Simulation summary

At the EAM (force field) level, Fe5Co4Pd [P4/m] (under uniaxial strain of -2.4% in the [110] direction) shows an energy relative to the unstrained structure of 2.244 meV atom⁻¹ and a uniaxial normal stress (compression negative) of -2.543 GPa.

At the PET-MAD-S 1.6+D3(BJ) (machine-learned potential) level, WMo3S6Se2 [Pmm2] (+3.6% [100]/[001] shear strain) shows an energy relative to the unstrained structure of 6.108 meV atom⁻¹ and a σ_shear of 2.994 GPa.

At the PBEsol level, monoclinic LaTaO4 (under uniaxial strain of +1.5% in the [100] direction) shows an energy relative to the unstrained structure of 1.205 meV atom⁻¹ and a uniaxial normal stress (compression negative) of 2.150 GPa.

At the PBEsol level, In2Al2PBi3 [Pmm2] (+1.5% [001]/[100] shear strain) shows an energy relative to the unstrained structure of 0.598 meV atom⁻¹ and a σ_shear of 0.405 GPa.